Calculated properties

r2SCAN predicts that La2Ag3Al4Sn (P-4m2) has an average net Bader charge per La atom of 1.47 e, an average net Bader charge per Ag atom of -1.80 e, an average net Bader charge per Al atom of 0.91 e and an average net Bader charge per Sn atom of -1.19 e. HSE06 gives Ca2BiInO6 (P21/c) a calculated smallest direct gap of 2.58 eV, a calculated band gap including spin-orbit coupling of 2.58 eV and a calculated direct band gap with SOC of 2.58 eV.